Within vdW-DF2, a neutral Rb vacancy in Rb2ScAgF6 [Fm-3m] (30-atom cell, from the pure elements) is found to have a defect formation energy of 5.07 eV.
Within PBEsol, a neutral F vacancy (V_F) in F6NaPtRb [P312, trigonal] (27-atom cell, from the pure elements) is found to have a defect formation energy of 3.66 eV.
A neutral Ga-on-Al antisite defect (Ga_Al) (site 4 of 4) in ordered In0.125Ga0.25Al0.625N [Pmm2, orthorhombic] (32-atom cell, from the pure elements) was studied in r²SCAN, where its defect formation energy equals 2.52 eV.
A neutral Al vacancy (V_Al) (14-fold site) in Al2CuNiRu2 [P4mm, tetragonal] (24-atom cell, from the pure elements) was studied in PET-OMat-S (machine-learned potential), where its defect formation energy equals 3.78 eV.
Within r²SCAN, a neutral Cu vacancy (V_Cu) in ordered Mg0.25Zn0.75Cu [P4/mmm, tetragonal] (32-atom cell, from the pure elements) is found to have a defect formation energy of 0.40 eV.
A neutral Rh vacancy (V_Rh) in Ga5RhSc [P4/mmm, tetragonal] (28-atom cell, from the pure elements) was studied in OFR2 (remark: doubtful: it includes the strain energy of another functional's geometry), where its defect formation energy equals 2.24 eV.
A neutral Pd-on-Mg antisite defect (Pd_Mg) in In3MgPd4 [I4/mmm, tetragonal] (32-atom cell, from the pure elements) was studied in r2SCAN+D3(BJ)-ATM, where its defect formation energy equals 0.92 eV.
A neutral Ga-on-Sb antisite defect (Ga_Sb) (next to 4 Ga) in ordered In0.25Ga0.75Sb [Pmm2, orthorhombic] (32-atom cell, from the pure elements) was studied in r2SCAN+rVV10+SOC (remark: doubtful: it includes the strain energy of another functional's geometry), where its defect formation energy equals 1.35 eV.